Formula	Symmetry	System	Method	Result
Pd₂PtSn	P4/mmm, No. 123	-4.5% isotropic strain within the (001) plane	HSE	N(E) within ~0.2 eV of EF 0.159 states/eV per atom; ⟨vF⟩ 3.871 10⁵ m/s; energy difference ΔE with respect to the unstrained lattice 63.56 meV/atom; mean in-plane normal stress in the tension-positive convention -15.61 GPa
Pd₂PtCu	P4/mmm, No. 123	-	PBEsol+SOC	N(E) within ~0.2 eV of EF 1.346 states/eV per atom; ⟨vF⟩ 2.659 10⁵ m/s
V₂Ir₃Ga	P4/mmm, No. 123	-	LDA	N(E) within ~0.2 eV of EF 0.816 states/eV per atom
Ti₂Cu₄Ni₂B	I4/mmm, No. 139	-	GGA-PBEsol	N(E) within ~0.2 eV of EF 1.147 states/eV per atom
HfZrNbTe₆	P3m1, No. 156	+1.6% biaxial strain in (0001), no Poisson relaxation	r2SCAN+SOC	N(E) within ~0.2 eV of EF 0.422 states/eV per atom
SiGe₄C	P3m1, No. 156	-	AM05+SOC	N(E) within ~0.2 eV of EF 0.083 states/eV per atom
Ca₃PN₃	P4/mmm, No. 123	-	r²SCAN	N(E) within ~0.2 eV of EF 0.373 states/eV per atom
Mg₂La₃In	Cmmm, No. 65	-	HISS	N(E) within ~0.2 eV of EF 0.818 states/eV per atom
PdCu₂Ga	P4/mmm, No. 123	-	BLYP	N(E) within ~0.2 eV of EF 0.434 states/eV per atom; ⟨vF⟩ 6.566 10⁵ m/s
CoPtGe	F4̄3m, No. 216	fixed RhPtGe cell	GGA-PBEsol	N(E) within ~0.2 eV of EF 0.682 states/eV per atom; ⟨vF⟩ 4.364 10⁵ m/s; maximum spin magnetic moment on a single atom 0.000 μ_B
PbGe₇	I4̄2m, No. 121	-	r²SCAN	N(E) within ~0.2 eV of EF 0.022 states/eV per atom
Ba2Cu3P	Pmm2	on the lattice of Ba2Pd3P	LDA	N(E) within ~0.2 eV of EF 0.432 states/eV per atom
Ti₄GaSn	P6̄m2, No. 187	-	r²SCAN	N(E) within ~0.2 eV of EF 0.908 states/eV per atom
InB3Sb2As2	R3m	-	HSE	N(E) within ~0.2 eV of EF 0.035 states/eV per atom
ordered In₀.₅Ga₀.₅S	I4/mcm, No. 140	-	SCAN+rVV10	N(E) within ~0.2 eV of EF 0.053 states/eV per atom
WPd₆Zn	P4/mmm, No. 123	-	MS-B86bl	N(E) within ~0.2 eV of EF 0.340 states/eV per atom